Simulation summary

Within DFT-LDA, AbA-BcB-CaC-AbA stacked 4-layer WS2 (sites lettered from the bottom, anions in capitals, in an applied vertical field D/ε0, positive upward, atoms held fixed) (remark: not checked against measurements) is found to have a clamped-ion out-of-plane polarizability per unit area over ε_0 (derivative of the potential step with respect to the field) of 20.72 angstrom.
2H-MoS2 (space group P63/mmc) with V replacing 4.17% of the Mo atoms (7.7×10²⁰ cm⁻³) (bulk layered crystal, periodic array of neutral dopants, at the undoped r2SCAN+rVV10 lattice, no spin-orbit coupling) was studied in r2SCAN on r2SCAN+rVV10 geometries (remark: not checked against measurements), where its zone-folding-corrected Fermi velocity ratio vF(doped)/vF(undoped band) equals 0.95, its fraction of spectral weight remaining in the unfolded band at the Fermi surface (FS) equals 88 %, its V character of the band at the Fermi surface equals 9.4 % and its host band weight on the substitution site before doping (at the Fermi surface) equals 2.9 %.
CHC(C)OH(ads) → CHC(C)O(ads) + H(ads) on the Ir(211) surface was studied in rev-vdW-DF2, where its dTS(O-H), breaking bond equals 1.41 angstrom, its magnitude of the imaginary vibrational wavenumber at the saddle point, slab kept rigid equals 1252 cm-1, its net charge on the adsorbate at the saddle point (Bader partitioning) equals -0.50 e and its ZPE correction to the forward barrier equals -0.17 eV.
The reaction BH3(g) → BH2* + H* (dissociative adsorption; BH2 goes to the Ge atom and H to the Si atom) at the two atoms of one dimer (bare Ge and bare Si) on clean Ge(001) 2×1 (2.56 nm² cell) was studied in HSE06-D3(BJ)//r2SCAN+rVV10 (remark: not checked against measurements), where its adsorption energy before reaction (negative if bound) equals -1.76 eV.